DFT results

AlInSb<sub>2</sub> (P-4m2, no. 115), pressure: 8 GPa
functional: r2SCAN meta-GGA
length of lattice vector a: 4.323 Å
c-axis length: 6.101 Å
density ρ: 5.611 g/cc
mean NN distance: 2.616 Å
shortest bond length from In to its first coordination sphere: 2.710 Å
longest In bond length in the first coordination shell: 2.710 Å